Computed values

## InP (indium phosphide) (F-43m, cubic), Mg substituting for In at the In core of a 90° Shockley partial, Burgers vector 1/6⟨112⟩, line along ⟨110⟩, glide plane (111), core structure: glide set, with the double-period reconstruction, one defect per 16.7 Å of line
r2SCAN results
distance from Mg to its nearest atom (in the bulk, charge -1): 2.53 Å
Löwdin charge of Mg (in the bulk, charge -1): 1.43 e